Computed values

compound & case & functional & length of the F-H bond being cleaved [Å] & Mayer bond order of the breaking F–H bond & r_Rh–F (forming bond) [Å] & Mayer bond index for the forming Rh-F bond & r_Rh–H (forming bond) [Å] & Mayer bond index for the forming Rh-H bond \\
\hline
transition state of the gas-phase oxidative addition Rh(acac) + HF → RhH(acac)F & triplet path; acac: acetylacetonate & ωB97X-D3(BJ) & 1.36 & 0.31 & 2.06 & 0.44 & 1.56 & 0.67 \\